DFT results

At the GGA-PBEsol level, Li2TaSbO6 (space group R3) shows an electron effective mass of 0.70 m_0.
At the GW (G0W0@PBE) level, yttrium orthoaluminate (space group R-3c) shows a calculated band gap of 7.15 eV.
In the lab, ZrC (Fm-3m) shows a formation enthalpy of -44.4 kcal/mol (298 K). At the PET-OMAD-S (machine-learned potential) level, zirconium carbide (space group R-3m) shows an E_form of 0.19 eV atom⁻¹.
At the MACE-MPA-0+D3(BJ) (machine-learned potential) level, ordered Hf0.5Zr0.5O2 (space group Pc) (uniaxial strain ε = +0.5% along [100]) shows a ΔE vs. the undeformed cell of 0.183 meV/atom and a uniaxial stress (+ tensile, − compressive) of 0.996 GPa.
As measured, LaAgOS (P4/nmm) at ambient pressure has a density of 6.3 g/cm³ (directly measured, not from X-ray cell, measured density). At the GGA-PBEsol level, lanthanum silver oxysulfide (space group P3m1) (at 0.5 gigapascals) shows an a of 4.128 Å, a cell length c of 5.769 Å, a ρ_calc of 5.751 g/cm^3, an average distance from each atom to its closest neighbor of 2.389 Å, a shortest bond length from Ag to its first coordination sphere of 2.395 Å and a maximum first-shell bond length around silver of 2.656 Å.
At the GGA-PBEsol level, NaSnP (space group P63mc) shows an elastic constant C33 of 45.15 GPa, an elastic constant C44 of 13.48 GPa, a ν_H of 0.246, a longitudinal sound velocity v_l (polycrystalline) of 4.015 km s⁻¹, a transverse wave speed c_T in a polycrystalline solid of 2.329 km s⁻¹ and a Debye temperature (elastic) of 262.8 K.
At the r2SCAN+rVV10 level, SiTe3O (space group Cm) shows an electronic density of states near the Fermi level (within about 0.2 eV) of 0.284 states/eV per atom.
According to r2SCAN+D3(BJ), CsCl-type CsBr (space group Pm-3m) has an energy relative to the rock-salt phase of -23.66 meV/atom.
According to GGA-PBEsol, LiNbWO6 (space group R3) (remark: doubtful: it includes the strain energy of another functional's geometry) has an E_form of -2.43 eV atom⁻¹.
According to PET-OMat-S (machine-learned potential), Fe5PtNi4 (space group P4/mmm) (strained +5.4% in shear between [100] and [001]) has a ΔE vs. the undeformed cell of 14.97 meV/atom and a τ_shear of 7.369 GPa.
According to GGA-PBEsol, zinc-blende Si0.5Ge0.5 has a V/N of 21.8 A^3/atom.
At the r2SCAN+D3(BJ) level, an ultrathin sheet of tin disulfide (ε = +4% along the shortest lattice translation, zero transverse strain) (remark: without LO-TO splitting) shows a top zone-centre optical mode of 349 1/cm.
According to GGA-PBE, ScPb2SbO6 (space group Imm2) (biaxial ε_∥ = -0.8%, (100) plane) has a calculated minimum vertical band gap of 2.904 eV.
At the revTPSS level, ordered TiSi0.5Ge1.5 (space group C2221) shows an electronic density of states near the Fermi level (within about 0.4 eV) of 0.355 states/eV per atom.
At the PET-OMAD-S+D3(BJ) (machine-learned potential) level, In3GaTe2Se2 (space group P3m1) (+2.4% (0001) biaxial strain, out-of-plane dimension fixed) shows a ΔE vs. the undeformed cell of 8.542 meV/atom and a ⟨σ_∥⟩ (tension positive) of 1.837 GPa.
According to GGA-PBEsol, LiLaHfTiO6 (space group F-43m) has a V/N of 12.3 A^3/atom.
At the GGA-PBE level, Ta3Mo2CrN6 (space group C2/m) shows a shortest bond length from N to its first coordination sphere of 2.127 Å and a maximum first-shell bond length around nitrogen of 2.269 Å.
At the GLLB-SC level, CaAl2HfO6 (space group R32) (at 3 gigapascals) shows a calculated minimum vertical band gap of 6.694 eV.
At the GGA-PBEsol level, AgLiS (space group Cmcm) shows a ρ_calc of 4.407 g/cm^3, an average distance from each atom to its closest neighbor of 2.394 Å, a b lattice parameter of 6.495 Å and a cell length c of 7.377 Å.
According to optB86b-vdW, YScN2 (space group P4/mmm) (+1.6% uniaxial strain along [110]) has a V/N of 13.2 A^3/atom.
According to r2SCAN meta-GGA, Li2SrSnS4 (space group I-42m) (at 1 GPa) has an electron effective mass of 0.69 m_0.
At the r2SCAN meta-GGA level, BaScInSi2 (space group Cmmm) (+2.4% (001) biaxial strain, out-of-plane dimension fixed) shows a calculated band gap of 0.00 eV.
At the CHGNet 0.3.0 (machine-learned potential) level, ordered Hf0.75Zr0.25O2 (space group P-4m2) shows a V/N of 11.4 A^3/atom.
According to GGA-PBE, anyuiite (AuPb2) has an electronic density of states near the Fermi level (within about 0.2 eV) of 0.399 states/eV per atom.